Simulation summary

With DFT (r2SCAN), we obtain for triclinic Ag3Cu4O8 [P-1, no. 2] a bulk modulus B of 70 GPa.